First-principles data

BeSe (F4̄3m), (111) cleavage, interlayer spacing 2.24 Å at the cut, Be termination on one face and Se on the other
functional: r2SCAN
bonds cut per unit area of the cleavage plane: 8.6 per nm²
constrained (uniaxial-strain) modulus M normal to the plane: 174 GPa